underdense amorphous InGaZnO4 of density 5.53 g/cm³, O atom (bonded to 1 Ga and 3 Zn at 1.93 to 2.36 Å), melt-quench model no. 5, without defects by r²SCAN (remark: such values missed their lab check; a learned potential made the glass) -> quadrupole coupling C_Q of ¹⁷O 3.63 MHz, field-gradient asymmetry η 0.14